Simulation summary

Q: What does r2SCAN ΔSCF on HSE06 geometries give for the mean line of the regular O atoms inside the amorphous SiO2 in a stack of a-Al2O3-coated a-SiO2 (remark: one small model of the interface; includes this model's interface dipole)?
A: The core-level O 1s binding-energy shift (relative to the mean line inside the amorphous Al2O3) is 0.68 eV.

Q: What does HSE06 ΔSCF on r2SCAN geometries give for a H_{i}-Si_{Zr} pair in monoclinic ZrO2 [P21/c, No. 14] (charge +1, atom: O with 1 H at 0.99 Å, 3 Zr at 2.19 to 2.32 Å and 1 O at 2.68 Å, 1.0 Å from the defect) (remark: such values missed their lab check)?
A: The core-level O 1s binding-energy shift (relative to the same site in the perfect crystal) is 1.43 eV and the core-level O 1s binding-energy shift (relative to the mean over O's sites in the perfect crystal) is 1.68 eV.

Task: estimate the r2SCAN ΔSCF on HSE06 geometries result for an O atom (bonded to 1 H at 0.98 Å and 1 Si at 1.66 Å with an angle of 114°; bonded to the added H; 0.5 Å into the amorphous InGaZnO4 from the interface) at an O vacancy with added H (charge +3; 0.4 Å into the amorphous InGaZnO4 from the interface) in a stack of a-SiO2/a-InGaZnO4 stack (model 2) (remark: atoms' shifts narrowly missed their lab check; one small model of the interface; includes a wider rearrangement of the stack; atoms move off their sites; the passivant doesn't stay bonded at the defect).
Answer: core-level O 1s binding-energy shift (relative to the mean line inside the amorphous InGaZnO4 without the defect) 3.69 eV

Q: What does PBEsol ΔSCF on HSE06 geometries give for an O atom (bonded to 1 Ga at 1.85 Å, 1 Zn at 2.04 Å and 1 In at 2.05 Å; 2.5 Å from the defect's centre; 2.7 Å into the amorphous InGa3Zn2O8 from the interface) at an O vacancy (charge +2; 4.1 Å into the amorphous InGa3Zn2O8 from the interface) in a stack of a-HfO2-coated a-InGa3Zn2O8 (remark: atoms' shifts narrowly missed their lab check; one small model of the interface; includes a wider rearrangement of the stack; atoms move off their sites)?
A: The core-level O 1s binding-energy shift (relative to the same atom without the defect) is 0.94 eV, the initial-state part of the O 1s shift (relative to the same atom without the defect) is 1.16 eV and the final-state (screening) part of the O 1s shift (relative to the same atom without the defect) is -0.22 eV.

Q: What does HSE06 ΔSCF on r2SCAN+rVV10 geometries give for an O atom (in Cl3HHfInO2; bonded to Hf and In) of the adsorbed product of the step In-O-H* + HfCl4 → In-O-HfCl3* + HCl (earlier: InMe3 binds at O-H and loses Me as CH4, then H2O replaces the grafted group's Me with OH, releasing CH4 (twice)) on α-cristobalite SiO2(101) with 4.9 single silanols per nm² (coverage 0.61 per nm²) (remark: not checked against measurements; the product may have lower forms)?
A: The core-level O 1s binding-energy shift (relative to O bonded to 2 H in gaseous H2O) is -3.42 eV.

Task: estimate the r2SCAN ΔSCF result for an O atom (neighbours Zn at 1.90 Å (which has 5 O), Zn at 1.95 Å (4 O), Ga at 2.03 Å (6 O), In at 2.14 Å (6 O); 2.55 Å from the defect) at interstitial H (charge -1; as H on metal; nearest metals In at 1.8 Å, Zn at 2.0 Å, Zn at 2.5 Å, Ga at 3.2 Å and Zn at 3.2 Å) in a-InGaZnO4 (cooling rate 270 K/ps) (remark: not checked against measurements; a learned potential made the glass; usually not the lowest form at this charge; includes a lasting rearrangement of the glass; without the cell's charged background, about 0.2 eV higher per unit of positive charge).
Answer: core-level O 1s binding-energy shift (relative to its element's mean in the defect-free film) -0.83 eV

Task: estimate the r2SCAN ΔSCF result for an O atom (of a hydroxyl; neighbours Zn at 1.99 Å (which has 4 O), In at 2.17 Å (5 O), In at 2.59 Å (6 O); H at 1.010 Å; 1.01 Å from the defect) at interstitial H (charge +1; as a hydroxyl; nearest metals Zn at 2.4 Å, In at 2.6 Å, In at 2.7 Å, Zn at 2.8 Å and Ga at 2.9 Å) in amorphous In-Ga-Zn oxide (In:Ga:Zn = 2:2:1) (remark: a learned potential made the glass; without the cell's charged background, about 0.2 eV higher per unit of positive charge).
Answer: core-level O 1s binding-energy shift (relative to its element's mean in the defect-free film) 0.83 eV

Task: estimate the r2SCAN ΔSCF result for a Sb_{Sn}-Al_{Sn} pair in rutile SnO2 [P42/mnm, No. 136] (charge 0, atom: O with 1 Sb at 1.99 Å, 1 Al at 2.02 Å and 1 Sn at 2.09 Å, 2.0 Å from the defect) (remark: such values missed their lab check).
Answer: core-level O 1s binding-energy shift (relative to the perfect crystal) 0.08 eV, initial-state part of the O 1s shift (relative to the perfect crystal) 0.06 eV and final-state (screening) part of the O 1s shift (relative to the perfect crystal) 0.02 eV

Q: What does HSE06 ΔSCF give for an O atom (bonded to 2 Si at 1.62 to 1.63 Å with an angle of 128°; 2.9 Å from the defect's centre; 2.1 Å into the amorphous SiO2 from the interface) at an O dangling bond (backed by one Si) with F in place of the O (charge 0; 3.9 Å into the amorphous SiO2 from the interface) in a stack of SiO2/Si(001) (remark: atoms' shifts narrowly missed their lab check; one small model of the interface)?
A: The core-level O 1s binding-energy shift (relative to the same atom without the defect) is -0.27 eV.

Task: estimate the LAK ΔSCF on r2SCAN geometries result for the O atom (of those within 4 Å) whose 1s level changes most at an O vacancy holding one H (charge -1; with two electrons trapped on metals) in indium zinc oxide (amorphous, 1 In per 2 Zn) (remark: not checked against measurements; a learned potential made the glass; without the cell's charged background, about 0.2 eV higher per unit of positive charge; most sites may ionize in a larger cell; most sites are probably less stable than at charge +1).
Answer: core-level O 1s binding-energy shift (relative to its element's mean in the defect-free film, mean over 4 sites) -0.10 eV, core-level O 1s binding-energy shift (relative to its element's mean in the defect-free film, lowest of 4 sites) -1.04 eV and core-level O 1s binding-energy shift (relative to its element's mean in the defect-free film, highest of 4 sites) 0.34 eV

Q: What does LAK ΔSCF on r2SCAN geometries give for an O atom (bonded to 1 Si at 1.62 Å and 2 Pt at 2.13 to 2.14 Å; 1.5 Å outside the electrode's outer plane) in a stack of amorphous SiO2 between Pt(111) electrodes (remark: atoms' shifts narrowly missed their lab check; one small model of the interface; the stack has a lower, rebuilt form; the shift's zero is unsure by a few tenths of an eV)?
A: The core-level O 1s binding-energy shift (relative to the mean line 3 to 5.5 Å from the metal in the amorphous SiO2) is -2.00 eV.

Q: What does HSE06 ΔSCF on r2SCAN geometries give for Pb_{Al} in corundum (Al2O3) (charge -1, atom: O with 3 Al at 1.78 to 1.89 Å, 1 Pb at 2.19 Å and 1 O at 2.28 Å, 2.2 Å from the defect) (remark: such values missed their lab check)?
A: The core-level O 1s binding-energy shift (relative to the perfect crystal) is -1.37 eV.

Task: estimate the r2SCAN ΔSCF on r2SCAN+rVV10 geometries result for an O atom (in C2F3O2; bonded to C, and to Si of the surface) of reacted CF3COOH (split into C2F3O2 (on Si) and H (on N)) on amorphous Si3N4 slab terminated by NH2 (4.3 nm⁻²) and NH (4.3 nm⁻²) (adsorbate coverage of 0.86 per nm²) (remark: not checked against measurements; one small patch, and a learned potential made the glass; the surface is metastable, as it has a lower form; other products may be lower).
Answer: core-level O 1s binding-energy shift (relative to O bonded to C in gaseous CF3COOH) -1.69 eV, initial-state part of the O 1s shift (relative to O bonded to C in gaseous CF3COOH) -0.08 eV and final-state (screening) part of the O 1s shift (relative to O bonded to C in gaseous CF3COOH) -1.61 eV

Q: What does HSE06 ΔSCF give for an O atom (bonded to 2 Si at 1.61 to 1.68 Å with an angle of 132°; 1.6 Å from the defect's centre; 0.1 Å into the Si from the Si/SiO2 interface at the channel's lower face) at a Si dangling bond (backed by two Si and one O) (charge +1; 0.9 Å into the Si from the Si/SiO2 interface at the channel's lower face) in a stack of lanthanum-doped HfO2/SiO2 on (001) silicon (remark: atoms' shifts narrowly missed their lab check; one small model of the interface)?
A: The core-level O 1s binding-energy shift (relative to the same atom without the defect) is 0.78 eV.

Task: estimate the PBEsol ΔSCF on r2SCAN geometries result for F on O's site next to a vacancy of O in β-Ga2O3 [C2/m] (charge +1, on the O site with 3 Ga at 1.84 to 1.94 Å, atom: O with 4 Ga at 1.89 to 2.06 Å, 2.6 Å from the defect) (remark: such values missed their lab check).
Answer: core-level O 1s binding-energy shift (relative to the same site in the perfect crystal) 0.54 eV and core-level O 1s binding-energy shift (relative to the mean over O's sites in the perfect crystal) 0.65 eV

Q: What does HSE06 ΔSCF on r2SCAN+rVV10 geometries give for an O atom (in C2HF3O2; bonded to C, and to Si of the surface) of reacted CF3COOH (inserted into a surface Si-Si bond) on Cl-terminated Si(100)-(2×1) (one Cl per dimer atom) (adsorbate coverage of 0.85 per nm²) (remark: not checked against measurements; other products may be lower)?
A: The core-level O 1s binding-energy shift (relative to O bonded to C in gaseous CF3COOH) is -1.85 eV.